Task: estimate the r2SCAN+rVV10 result for monoclinic Cs3AsBr6 (P2_1/c).
Answer: mean Cs Bader volume 39.9 Å3, mean As Bader volume 15.8 Å3 and mean Br Bader volume 41.9 Å3

Task: estimate the r2SCAN result for tetragonal La4Zn (I4/mmm).
Answer: net spin moment 0.21 Bohr magnetons per atom

Q: What does r2SCAN+rVV10 give for monoclinic AuBr2Cl (P2_1/c)?
A: The 5d orbital population per Au atom (occupied states) is 9.1, the centroid of the occupied Au 5d PDOS (E_VBM = 0) is -3.93 eV, the 4p orbital population per Br atom (occupied states) is 5.2, the centroid of the occupied Br 4p PDOS (E_VBM = 0) is -2.05 eV, the 3p orbital population per Cl atom (occupied states) is 5.4 and the centroid of the occupied Cl 3p PDOS (E_VBM = 0) is -1.81 eV.

Task: estimate the r2SCAN result for orthorhombic Tb2Ni2Zn (Immm).
Answer: atomic volume 18.2 Å3/atom

Task: estimate the r2SCAN+rVV10 result for triclinic C9H7ClN2O2 (P-1).
Answer: shortest H–N bond length 1.01 Å, shortest C–H bond length 1.07 Å, C–C nearest-neighbor distance 1.20 Å, shortest O–N bond length 1.24 Å, shortest C–N bond length 1.34 Å and shortest C–Cl bond length 1.74 Å

Q: What does r2SCAN give for VAlGe (P3212)?
A: The modulus of elasticity in shear is 82.1 GPa, the elastic modulus is 200 GPa, the ν is 0.22, the ρ_calc is 5.72 g/cm³, the B is 119 GPa and the A_U is 0.46.

Task: estimate the r2SCAN+rVV10 result for cubic CuMn5Te8 (F-43m).
Answer: elastic constant C11 67.2 GPa, elastic constant C12 48.2 GPa and elastic constant C44 18.4 GPa

Q: What does r2SCAN give for Mg2ZrIr (F-43m)?
A: The N(E_F) is 1.30 per eV per atom.

Q: What does r2SCAN+rVV10 give for monoclinic C8H13ClN2O4Pd (P2_1/m)?
A: The mean N Bader volume is 18.2 Å3, the mean H Bader volume is 6.2 Å3, the mean Pd Bader volume is 21.5 Å3, the mean C Bader volume is 10.3 Å3, the mean O Bader volume is 17.1 Å3 and the mean Cl Bader volume is 5.4 Å3.

Task: estimate the r2SCAN result for orthorhombic Hf2TiPd3 (Cmmm).
Answer: net spin moment 0.00 Bohr magnetons per atom

Task: estimate the r2SCAN result for orthorhombic Na3RhH6 (Pnma).
Answer: shortest Rh–H bond length 1.64 Å and shortest Na–H bond length 2.14 Å

Q: What does r2SCAN+rVV10 give for monoclinic Rb3SmP2S8 (P2_1) (remark: 4f levels left out)?
A: The calculated bandgap energy is 2.41 eV.

Task: estimate the r2SCAN+rVV10 result for monoclinic K2Y2ZrSe6 (C2/m).
Answer: bulk modulus B_0 35 GPa

Task: estimate the r2SCAN+rVV10 result for monoclinic Rb2Li2CeS4 (C2/m).
Answer: centroid of the occupied S 3p PDOS (E_VBM = 0) -1.15 eV

Q: What does r2SCAN give for orthorhombic YMgCu10 (Pmmm)?
A: The ε_2^inter(3 eV) is 9.0 and the ε_2^inter(5 eV) is 4.3.

Task: estimate the r2SCAN result for monoclinic CuZn11Ga17 (Cm).
Answer: EFG V_zz (Cu) -0.68 ×10²¹ V/m², Cu quadrupolar asymmetry parameter η_Q 0.27, magnitude of the Cu quadrupole coupling constant 3.62 MHz and Cu NQR frequency ν_NQR (highest line) 1.83 MHz

Task: estimate the r2SCAN+rVV10 result for orthorhombic CaAu2SnS4 (I222).
Answer: centroid of the occupied S 3p PDOS (E_VBM = 0) -3.12 eV

Q: What does r2SCAN+rVV10 give for monoclinic GeSi2Se6 (C2/c)?
A: The elastic constant C44 is 19.1 GPa, the elastic constant C55 is 21.6 GPa, the elastic constant C66 is 36.1 GPa, the elastic constant C15 is 11.4 GPa, the elastic constant C25 is 6.3 GPa and the elastic constant C35 is -3.7 GPa.

Q: What does r2SCAN give for tetragonal MgHfBi (P4/nmm)?
A: The modulus of elasticity in shear is 39.0 GPa, the elastic modulus is 98.5 GPa, the ν is 0.26, the ρ_calc is 9.54 g/cm³, the B is 69.5 GPa and the A_U is 0.42.

Task: estimate the r2SCAN result for monoclinic SrZn3Ga2 (C2/m).
Answer: 3d orbital population per Zn atom (occupied states) 10, mean energy of the filled zinc 3d states measured from the Fermi level -7.57 eV, 4s orbital population per Ga atom (occupied states) 1.5, mean energy of the filled gallium 4s states measured from the Fermi level -6.44 eV, 4p orbital population per Ga atom (occupied states) 3.3 and mean energy of the filled gallium 4p states measured from the Fermi level -2.52 eV

Q: What does r2SCAN+rVV10 give for orthorhombic Rb6Pd3Br4Cl8 (Amm2)?
A: The electron density-of-states effective mass is 1.6 m_0, the N_c at 300 K is 5.3e+19 cm⁻³, the energy separation to the next conduction band is 0.19 eV, the hole effective mass m_h* is 5.8 m_0, the density of states effective mass of holes is 5.6 m_0 and the effective DOS N_v (T = 300 K) is 3.3e+20 cm⁻³.

Task: estimate the r2SCAN+rVV10 result for rhombohedral Ca2PBr (R-3m).
Answer: enthalpy of formation -1.81 eV per atom

Task: estimate the r2SCAN result for triclinic Li2Ag4P6O18·2H2O (P-1).
Answer: B 44.4 GPa

Task: estimate the r2SCAN+rVV10 result for tetragonal CsBaPaS4 (I4mm).
Answer: atomic volume 32.0 Å3/atom